Computed values

CaCuGa6 (space group P4/mmm, tetragonal); hybrid DFT (HSE06) (remark: doubtful: it includes the strain energy of another functional's geometry); E_f -0.3 eV per atom
Sc3As2S (space group Immm), -3% biaxial strain in the (100) plane; DFT (PBEsol) (remark: without LO-TO splitting); ω_max(Γ) 332 1/cm
ScAg2Ga2 (space group I4/mmm, tetragonal), lattice fixed to that of YAg2Ga2; PET-MAD-S 1.6 (machine-learned potential); lowest ω_opt(Γ) (< 0 if imaginary) 67.69 1/cm
MgCdZn2S4 (space group R3m, rhombohedral); DSH+SOC; theoretical E_g^dir 3.478 eV